Computed values

Compound & Space group & System & Theory & Remark & Result \\
\hline
bare Co(0001) & - & ordered monolayer of the alkyne C8H6 (R-C≡CH → RCC* + ½ H2, R = phenyl) & r2SCAN+rVV10 on rev-vdW-DF2 geometries & this kind of calculation missed its lab check & optimal packing density among 3.17, 3.81 and 4.76 (lowest energy per molecule) 3.81 molecules/nm² \\
polar orthorhombic (Pca21) Hf0.5Zr0.5O2 with Al on 12.5% of the cation sites and W on 6.25% of the cation sites & - & stress-free, one quasi-random Hf13Zr13Al4W2O64 cell, uniform polarization reversal through the tetragonal structure & r2SCAN+rVV10 & not checked against measurements; the tetragonal structure is distorted; the reversed state isn't stable & activation energy to reach the tetragonal phase 11.3 meV per formula unit \\
hexagonal ZnO (P63mc) with P substituting for 6.25% of the Zn atoms (2.6×10²¹ cm⁻³) & - & periodic neutral doping, host r2SCAN lattice, single mirror plane at the site, without spin-orbit coupling & r2SCAN & not checked against measurements; the Fermi level is uncertain & Fermi energy EF above the conduction-band minimum (CBM) 1.246 eV \\
reaction Al(C2H5)2(Cp)* → Al(C2H5)2* + (Cp)* on Al-terminated D023-ZrAl3(110) & - & - & rev-vdW-DF2 & this method missed its lab check; a reactant or product has no intact minimum & Ea from the adsorbed reactant 0.51 eV; apparent activation energy relative to the gas-phase reactant -0.94 eV \\
ordered In0.25Al0.75P & P-43m & interstitial ruthenium, ordered compound, μi set to the pure elements & r2SCAN with HSE06 band edges & a lower state may be missing; not checked against measurements & formation energy (EF = Eg/2) 2.44 eV; energetically most favorable charge state, Fermi level halfway between VBM and CBM 1 e \\
TiN(111), with a full layer of NH in the places of the next N & - & reacted Cl2 (split into 2 × Cl (on Ti)), coverage 1.08 per nm² & r2SCAN on r2SCAN+rVV10 geometries & an idealized termination; other products may be lower & electron work function (EWF) with adsorbate 4.79 eV \\
(Ba, Hf) co-substituted perovskite SrTiO3 (6 Ba on Sr sites and 6 Hf on Ti sites per 8 formula units) & - & single SQS realization, stress-free, space group Cm, pseudocubic a ≤ b ≤ c, single-domain, 0 K, fixed-strain (clamped) response & r2SCAN+rVV10 with PBEsol's Born charges and ε∞ & this method missed its lab check; the cell is polar, so this may be a frozen ferroelectric's response; omits the quantum motion that keeps real SrTiO3 non-polar & average total (electronic + ionic) dielectric constant 50.0; total (electronic + ionic) dielectric constant along a 57.7; total (electronic + ionic) dielectric constant along b 57.7; static dielectric constant along c 34.4 \\
Ca/Nb co-doped tetragonal HfO2 (P42/nmc) with 6.25% Ca and 12.5% Nb on the cation sites & - & zero stress, one Hf26Nb4Ca2O64 special quasirandom structure (SQS) & r2SCAN+rVV10 & not checked against measurements; the tetragonal cell is distorted, and is tetragonal only on average; the cell is held, and may deform if free & tr(ε∞)/3 4.81 \\
H interstitial in amorphous In-Sb-O (In:Sb = 5:1) & - & mean value over the sites & HISS + transition-state theory with r2SCAN prefactors & a learned potential made the glass; not checked against measurements; in r2SCAN it would probably ionise first at some sites & log10 of the jump rate in Hz at 100 °C, lowest-barrier H hop between metal neighbours, charge state -1 5.0; log10 of the jump rate in Hz at 250 °C, lowest-barrier H hop between metal neighbours, charge state -1 7.3; log10 of the jump rate in Hz at 400 °C, lowest-barrier H hop between metal neighbours, charge state -1 8.6 \\
surface reaction ZrF4* + SiI3* → ZrF3* + SiFI3* on the Si-terminated ZrSi2(021) surface (axes c < a < b) & - & - & r2SCAN+rVV10//rev-vdW-DF2 & the same calculation in rev-vdW-DF2 missed its lab check; further bonds break past the saddle & energy barrier measured from the isolated adsorbed reactants 1.01 eV \\
HCOOH* → CHOH* + O* on Mo(321) precovered with 1.2 C6H6/nm² & - & in-plane cell area 1.67 nm² & r2SCAN+rVV10//rev-vdW-DF2 & not checked against measurements & reaction energy with each species adsorbed separately -1.19 eV \\
bare (001) surface of monoclinic HfO2 & - & Si atom (in H7NSi3; bonded to 3 H and N) of reacted trisilylamine (split into H8NSi3 (on Hf and O) and H (on Hf)), 0.95 nm⁻² coverage & PBEsol ΔSCF on r2SCAN+rVV10 geometries & not checked against measurements; the surface is metastable, as it has a lower form; other products may be lower & Si 2p3/2 core-electron binding energy shift (ΔCEBE) relative to Si attached to 3 H and N in an isolated SiH3(NSi2H6) molecule -0.78 eV \\